First-principles data

Zr2HfSe6 (P-3m1) by GGA-PBE (remark: doubtful) → mean density of states in a window of roughly ±0.2 eV centred on EF 0.392 states/eV per atom
Al₃Ga₃N₄As₂ (P3m1), (0001) biaxial strain, ε = +2.4% by PET-OMat-S (machine-learned potential) → average volume per atom 15.0 Å³/atom